Q: What does rVV10 give for a neutral interstitial argon atom in I6NbV (space group P-31m) (24-atom cell) (remark: doubtful: the moment doesn't fit the electron count, so bands are partly filled on this k-mesh)?
A: The electronic density of states near the Fermi level (within about 0.4 eV) is 0.636 states/eV per atom, the spin polarization around the Fermi energy is 62.22 %, the cell spin magnetic moment is 8.797 μB and the largest single-site spin moment (m_max) is 2.143 μB.

Q: What does r2SCAN give for Al5CoCu2Rh2 (010) (space group Amm2) (6.3 Å film)?
A: The electronic density of states near the Fermi level (within about 0.2 eV) is 0.402 states/eV per atom, the spin polarization around the Fermi energy is -13.70 % and the largest single-site spin moment (m_max) is 0.989 μB.

Task: estimate the HSE06 result for GeO8SrV2 (100) (space group C2/m) (8.4 Å film).
Answer: surface formation energy 1.9 J/m2

Q: What does WC give for Al2BaS2Se2 (space group Cccm) (remark: doubtful)?
A: The conduction-band effective mass is 0.72 mₑ.

Q: What does MS0 give for a neutral sulfur vacancy in Ga2SSe2 (space group Cm) (30-atom cell)?
A: The computed occupied-unoccupied gap is 0.288 eV.

Task: estimate the GW (G₀W₀@HSE06) result for a sulfur-on-oxygen substitution (6-fold site) in Ca6O8Sn (space group Fm-3m) (1 in 16).
Answer: computed widest gap in the density of states around EF 5.212 eV and computed occupied-unoccupied gap 5.212 eV

Task: estimate the EV93 result for MgZn2Hg2Se2Te3 (space group P1).
Answer: reciprocal of the direction-averaged inverse hole effective mass 0.244 mₑ

Q: What does PET-OMat-S (machine-learned potential) give for P substituting for N in Co4N (space group Pm-3m) (1 in 8)?
A: The ΔE_sub is 0.9 eV.

Q: What does PBEsol+DMFT give for NiPd2Te2 (space group Ibam)?
A: The long-time d-shell moment in the paramagnet (maximum over sites) is 0.071 μB, the maximum instantaneous local moment of a d shell is 0.981 μB and the quasiparticle mass enhancement factor m*/mb is 1.161.

Q: What does PBEsol give for Cu2InMg (110) (space group Fm-3m) (8.9 Å film) (remark: doubtful)?
A: The electronic density of states near the Fermi level (within about 0.2 eV) is 0.306 states/eV per atom.

Q: What does r²SCAN+rVV10 give for a zinc-on-lithium substitution (next to 1 As, 3 Li and 2 Sb) in ordered CsLi2As0.5Sb0.5 (space group Pmm2) (1 in 16)?
A: The computed widest gap in the density of states around EF is 0.643 eV and the computed occupied-unoccupied gap is 0.105 eV.

Task: estimate the PBEsol result for As2Pt2Sr (010) (space group P21/c) (4.5 Å film).
Answer: electronic density of states near the Fermi level (within about 0.4 eV) 0.451 states/eV per atom